When thermal ALD of IrAl on Al/Ir-terminated IrAl(110) from IrCp(CO)2, then Al(CH3)2Cl, then H2 (doses: 10 Pa for 2 s then 100 Pa for 10 s then 100 Pa for 10 s, with 5 s purges) is calculated with a mean-field microkinetic model on optB88-vdW//rev-vdW-DF2 (worse than guessing on published processes) (remark: this model missed its lab check; the model has no sink for the precursor's carbon, so any that stays limits growth; saturation is unsure, as dense layers rebuild the surface; self-limited growth, with solid C favoured), the net Al atom uptake per ALD cycle at 200 °C is 2.5 atoms/nm², the net Ir atom uptake per ALD cycle at 200 °C is 2.5 atoms/nm², the net Al atom uptake per ALD cycle at 300 °C is 5.2 atoms/nm², the net Ir atom uptake per ALD cycle at 300 °C is 4.8 atoms/nm², the net Al atom uptake per ALD cycle at 400 °C is 7.4 atoms/nm² and the net Ir atom uptake per ALD cycle at 400 °C is 6.0 atoms/nm².

When BaPdSi (P213, cubic) (r2SCAN-optimized geometry) is calculated with r2SCAN + Boltzmann transport with a constant mean free path (remark: not checked against measurements), the orbital magnetoresistance with the field perpendicular to the current (three-axis average, field × mean free path = 100 T nm) is 0.93 %, the orbital magnetoresistance with the field perpendicular to the current (three-axis average, field × mean free path = 1000 T nm) is 49 %, the orbital Δρ/ρ (B ∥ I, three-axis average, Bℓ = 100 T nm) is 0.42 % and the orbital Δρ/ρ (B ∥ I, three-axis average, Bℓ = 1000 T nm) is 15 %.

We ran r²SCAN on an O atom (bonded to 2 In, 1 Ga and 1 Zn; 3.36 Å from the defect) at an O vacancy (charge 0; the missing O was bonded to 2 In and 1 Zn; nearest metals In at 1.8 Å, In at 1.8 Å, Zn at 2.9 Å, Zn at 3.4 Å and Ga at 3.6 Å) in amorphous form of InGaZnO4 (remark: not checked against measurements; a learned potential made the glass; with the core hole its sign may differ) and found that its initial-state O 1s binding energy relative to the average for oxygen in the defect-free film is 0.41 eV and its O 1s binding energy shift in the initial-state approximation, relative to the same atom without the defect is -0.17 eV.

We ran optB88-vdW//rev-vdW-DF2 on N2/CoSi2(111) (Si-terminated) (remark: the same calculation in rev-vdW-DF2 missed its lab check) and found that its chemisorption or physisorption energy (negative if bound) is -0.13 eV and its formation energy ΔE_f with respect to gaseous NH3 and H2 is 1.42 eV.